Q: What does r2SCAN give for monoclinic ordered Hf0.5Zr2.5N4 [P21/m, #11]?
A: The net spin moment is 0.0 Bohr magnetons per atom.

Task: estimate the HSE06 result for trigonal HfMgO6Te [P312, #149].
Answer: net spin moment 0.0 Bohr magnetons per atom

Q: What does r²SCAN+rVV10 give for cubic Cu3Ge4Mg4Zn [P-43m, #215]?
A: The net spin moment is 0.0 Bohr magnetons per atom.

Task: estimate the r2SCAN result for tetragonal GeS2Se12Si6 [I-4, #82].
Answer: net spin moment 0.0 Bohr magnetons per atom

Task: estimate the r²SCAN+U result for monoclinic magnesium molybdate [P21/m, #11].
Answer: net spin moment 0.0 Bohr magnetons per atom

Task: estimate the r2SCAN result for orthorhombic AsPSiZn [I212121, #24].
Answer: net spin moment 0.0 Bohr magnetons per atom

Task: estimate the r²SCAN+U result for monoclinic AlB2O6Ti [C2/c, #15] (remark: the magnetic order is undecided).
Answer: net spin moment 0.1 Bohr magnetons per atom

Task: estimate the r2SCAN result for Nb2BeSi3 [Amm2].
Answer: net spin moment 0.0 Bohr magnetons per atom

Q: What does r2SCAN give for tetragonal Co4HfMn2Si [P4/mmm, #123]?
A: The net spin moment is 1.3 Bohr magnetons per atom.

Task: estimate the LDA result for trigonal rhodium ditelluride [P-3m1, #164].
Answer: net spin moment 0.0 Bohr magnetons per atom

Q: What does rev-vdW-DF2 give for tetragonal BaBi3Ca2 [P4/mmm, #123]?
A: The net spin moment is 0.0 Bohr magnetons per atom.

Task: estimate the r2SCAN result for cubic GaIrW [F-43m, #216].
Answer: net spin moment 0.0 Bohr magnetons per atom